Computed values

[DFT (PBEsol)] orthorhombic IrGe(011) surface (Pnma): E_vac − EF = 4.73 eV
[DFT (PBEsol)] Heusler MgNi2In (Fm-3m), (110) surface, no spin: E_vac − EF = 4.32 eV
[r2SCAN+rVV10] monoclinic Pb4KSe5(101) surface (C2/m): E_vac − EF = 4.76 eV
[DFT (r2SCAN)] orthorhombic Cu4Se5S(101) surface (Pmmn): E_vac − EF = 5.46 eV